Simulation summary

Calculations on B on C's site next to Ge on Si's site in 4H-SiC (space group P63mc) with HSE06 yield a total spin moment for q = 0 of 1 μB and a total spin moment for q = -1 of 0 μB.
With r²SCAN+U, we obtain for a random solid solution of YVxAl1−xO3 (x = 0.875) (space group Pnma, orthorhombic) a mixing energy of 4.5 meV/atom, an interaction parameter Ω of 0.206 eV per shared site, a net spin magnetic moment per atom of 0.35 μ_B/atom, a theoretical density of 5.50 g cm⁻³ and a V/V_Vegard − 1 of 0.1 %.
With HSE06, we obtain for the (201) facet of TeSe2 (space group C2, monoclinic) (terminated by a half layer of Te, with Se beneath, from the bulk band edges) an IP of 5.28 eV.
With r²SCAN with HSE06 band edges, we obtain for the V_Th defect in ThOSe (space group P4/nmm, tetragonal) (at the defect's most favorable μ limit) (remark: further charges may be stable) a formation energy for EF in the middle of the band gap of 2.30 eV.
With r²SCAN+rVV10 with HSE06 band edges, we obtain for the Ba_i defect in Ba3P2Se8 (space group P21/c, monoclinic) (at the defect's most favorable μ limit) (remark: further charges may be stable) a formation energy for EF in the middle of the band gap of 3.25 eV.
With r²SCAN+rVV10, we obtain for the (10-2) surface of BiScS3 (space group P21/m) (ending in S over ScS, from the bulk band edges) an IP of 5.56 eV.
With r2SCAN, we obtain for Al on Zr's site next to Ti on Hf's site in HfZrO4 (space group Pc) (an ordered alloy) a charge-state transition level (0/-) referenced to the VBM of 0.31 eV, a charge-state transition level (-/2-) referenced to the VBM of 3.53 eV and a charge-state transition level (2-/3-) referenced to the VBM of 4.32 eV.
Calculations on interstitial Te in Ba2CaTe3 (space group P-3m1) (in the growth that favours it most) with r²SCAN+rVV10 with HSE06 band edges yield a formation energy at the VBM for charge state +2 of 0.55 eV, a formation energy at the VBM for charge state +1 of 0.61 eV and a formation energy at the VBM for charge state 0 of 0.82 eV.